Within DFT-LDA, As1 Cu1 F1 Pb1 (space group No. 129) is found to have an electronic DOS in a window of about ±0.4 eV centered on the Fermi energy of 0.333 states/eV per atom.
intermetallic Sc2HfIn (space group No. 123) was studied in DFT (PBEsol), where its electronic DOS in a window of about ±0.4 eV centered on the Fermi energy equals 0.975 states/eV per atom.
Within r2SCAN meta-GGA, the cobalt manganese vanadium sulfide CoMnVS4 (space group No. 8) (remark: doubtful) is found to have a heat of formation of -0.9 eV atom⁻¹.
Within r2SCAN meta-GGA, a neutral Te vacancy (site 1 of 2) in La8SnSb3Te4 (space group R-3m) (32-atom cell) is found to have a mean radial displacement of the defect's first coordination shell (positive outward) of -0.010 Å and a maximum change in position of a host atom of 0.053 Å.
Within DFT (PBEsol), ordered Ba0.5Sr0.5PtIn2 (space group No. 2) is found to have an average volume per atom of 25 Å^3/atom.
B on the Al site (BAl) in CuAl2O4 spinel (1 in every 16 substituted) was studied in DFT (PBEsol), where its electronic DOS in a window of about ±0.4 eV centered on the Fermi energy equals 0.441 states/eV per atom, its spin polarisation of the electronic states near the Fermi level equals -70.92 %, its net magnetic moment of the simulation cell (spin only) equals 8 μB and its largest atomic spin magnetic moment equals 0.673 μB.
Within HSE06+D3(BJ), the neutral Si self-interstitial (Si(i)) in Si1 Te2 (space group No. 15) (36-atom cell, Te-rich growth conditions) (remark: doubtful: it includes the strain energy of another functional's geometry) is found to have a defect formation enthalpy ΔH_f of 2.1 eV.
intermetallic Ti2W10AlCu3 (space group No. 42) was studied in BEEF-vdW, where its electronic DOS in a window of about ±0.4 eV centered on the Fermi energy equals 0.972 states/eV per atom.
A neutral Se vacancy (next to 4 Pb and 2 Sn) in Pb2SnSeTe2 (space group P1) (24-atom cell) was studied in DFT (PBEsol), where its mean radial displacement of the defect's first coordination shell (positive outward) equals -0.047 Å and its maximum change in position of a host atom equals 0.249 Å.
Within vdW-DF2, a (110)-oriented surface of intermetallic FePt4Pd (space group No. 123) (5.8 Å thick) is found to have a magnetic moment per atom of 0.6 μB/atom.
Within r2SCAN meta-GGA, a (100)-oriented surface of uranium rhodium germanide URh2Ge2 (space group No. 129) (8.3 Å thick) (remark: not the ground state; doubtful: it includes the strain energy of another functional's geometry) is found to have a specific surface energy of 1.3 J/m2.
Within HSE06 hybrid DFT, a (100)-oriented surface of barium copper silicide BaCu2Si (space group No. 59) (8.3 Å thick) is found to have a calculated energy gap of 0.0 eV.
A neutral vacancy on the Mn sublattice (v(Mn)) in gadolinium vanadium manganese oxide GdV4Mn3O12 (space group No. 204) (40-atom simulation cell, with respect to the elemental phases) was studied in r2SCAN meta-GGA (remark: doubtful: it includes the strain energy of another functional's geometry), where its defect formation enthalpy ΔH_f equals 1.6 eV.
Within BEEF-vdW, a (001)-oriented surface of Mn1 Sb1 Te1 (space group No. 14) (5.9 Å thick) is found to have an electronic DOS in a window of about ±0.2 eV centered on the Fermi energy of 0.461 states/eV per atom, a spin polarisation of the electronic states near the Fermi level of 8.23 % and a largest atomic spin magnetic moment of 3.000 μB.
A neutral vacancy on the Ga sublattice (VGa) in intermetallic Fe7Ga (space group No. 139) (32-atom cell, Ga-rich growth conditions) was studied in DFT (PBEsol), where its defect formation enthalpy ΔH_f equals 2.9 eV.
Within v2-sregTM, a (001)-oriented surface of intermetallic Cr6Rh5Pt (space group No. 71) (5.6 Å thick) (remark: doubtful) is found to have an electronic DOS in a window of about ±0.2 eV centered on the Fermi energy of 1.354 states/eV per atom and a spin polarisation of the electronic states near the Fermi level of 0.48 %.
C1 V2 (space group No. 164) was studied in PBEsol+DMFT, where its largest local d moment surviving at long times in the paramagnet equals 0.075 μB and its largest unscreened (instantaneous) d-shell local moment equals 1.771 μB.
A (10-10)-oriented film of potassium cobalt chloride KCoCl3 (thickness ≈ 12 Å, indices referred to the ordered cell) was studied in HSE06 hybrid DFT (remark: doubtful), where its electron affinity (EA) equals 2.7 eV.
Within HSE06 hybrid DFT, P on the C site (PC) (next to 6 W) in C3 Hf2 Si1 W2 (space group No. 194) (16.7% P doping) is found to have an electronic DOS in a window of about ±0.4 eV centered on the Fermi energy of 0.304 states/eV per atom.
Se1 Te2 (space group No. 186) was studied in TASK, where its CBM effective mass equals 0.16 m0.
intermetallic TaW5 (space group No. 12) was studied in HSE12s, where its calculated energy gap equals 0.0 eV.
The neutral O interstitial (O(i)) in ordered HfSe1.5Te0.5 (space group No. 12) (24-atom simulation cell, with respect to the elemental phases) was studied in OFR2 (remark: doubtful: it includes the strain energy of another functional's geometry), where its defect formation enthalpy ΔH_f equals -1.8 eV.
Within HSE06 hybrid DFT, a neutral vacancy on the In sublattice (VIn) (site 5 of 5) in intermetallic NiAg8In5 (space group No. 6) (28-site supercell) is found to have an electronic DOS in a window of about ±0.4 eV centered on the Fermi energy of 0.288 states/eV per atom.
Within r2SCAN meta-GGA, Mg5Au3 (space group I4/mcm) is found to have a unit-cell edge length a of 10.60 Å and a unit cell dimension c of 5.338 Å.
Within DFT (PBEsol), intermetallic TaRuCu2Pt2 (space group No. 44) is found to have an electronic DOS in a window of about ±0.4 eV centered on the Fermi energy of 0.814 states/eV per atom.
Within DFT-LDA, a (110)-oriented surface of Se1 Sn1 Te1 (space group No. 12) (7.6 Å thick) is found to have a work function of 5.0 eV.
Within r2SCAN meta-GGA, Ni substituting for Cu (site 3 of 5) in Ru2Co5Cu5 (space group P3m1) (6.67% Ni) is found to have an electronic DOS in a window of about ±0.4 eV centered on the Fermi energy of 0.710 states/eV per atom, a spin polarisation of the electronic states near the Fermi level of -20.46 %, a net magnetic moment of the simulation cell (spin only) of 27.5 μB and a largest atomic spin magnetic moment of 1.931 μB.
A (001)-oriented surface of intermetallic YNiIn2 (space group No. 63) (14.5 Å thick) was studied in DFT (PBEsol), where its specific surface energy equals 1.5 J/m2.
A (11-20)-oriented surface of intermetallic LiCaSn (space group No. 187) (9.7 Å thick) was studied in mBEEF (remark: doubtful: the gap is so narrow that the bands may be crossed or inverted), where its calculated lowest direct band-gap energy E_dir equals 0.253 eV.
the strontium scandium antimonide SrScSb (space group No. 129) was studied in HISS, where its electronic DOS in a window of about ±0.4 eV centered on the Fermi energy equals 0.516 states/eV per atom.
Within HSE06 hybrid DFT, a (010)-oriented film of scandium indium selenide Sc3In2Se6 (approximately 12 Å thick, indexed in the ordered unit cell, with Al on the outermost In sites) is found to have an electronic DOS in a window of about ±0.2 eV centered on the Fermi energy of 0.254 states/eV per atom.
The (11-20) surface of SrOs2O6 (space group P-31m) (10.6 Å film) was studied in HISS+SOC (remark: doubtful: the cells may differ in a second way, such as a distortion that only some of them made, so their differences needn't come from the stated change), where its calculated lowest direct band-gap energy E_dir equals 0.860 eV.